First-principles data

formula, symmetry, case, theory, remark, calculated band gap [eV]
ordered Ga₀.₈Al₀.₂P₀.₄Sb₀.₆, R3m, in the unit cell of Ga₄AlP₂As₃, r2SCAN+rVV10, doubtful: the gap is so narrow that the bands may be crossed or inverted, 0.1
GaAl₂P₂Sb, I4̄m2, "ε_[001] = -2.4%, uniaxial", GGA-PBEsol, -, 0.9
TaCo₂B₂, I4/mmm, -1.5% equibiaxial strain in (110), TASK, -, 0.0
LaTiN₂, P4/mmm, -, HSEsol+SOC, -, 0.0